We ran PET-OMat-S (machine-learned potential) on TiMo4 in R-3m (at 4 GPa) and found that its cell volume per atom is 16.0 Å3/atom.
We ran r2SCAN+D3(BJ) on K2SrH2Br2 in P4/mmm and found that its cell volume per atom is 31.8 Å3/atom.
We ran rSCAN on ordered InP0.25As0.75 in Cm, no. 8 and found that its cell volume per atom is 27.7 Å3/atom.
We ran r²SCAN on Ga2NSb in P3m1, no. 156 and found that its cell volume per atom is 18.9 Å3/atom.